First-principles data

We ran PBEsol on the (10-10) surface of Ti5Co7 (P-3m1) (4.1 Å film) and found that its mean distance to the nearest neighbour is 2.370 Å, its distance between the film's outermost nuclei is 2.913 Å and its shortest distance between two atoms is 2.253 Å.